DFT results

[TASK] interstitial H near the interface of SiO2 on Si0.5Ge0.5(001) strained to Si, 0.6 Å into the amorphous SiO2 from interface 1, bonded to 2 Si at charge +1, bonded to 1 Si at charge -1 (remark: one site in one model; shallow levels aren't counted; its rebonding leaves an atom further out short of a bond): stable charge from the valence band maximum to the conduction band minimum of Si0.5Ge0.5 = -1 e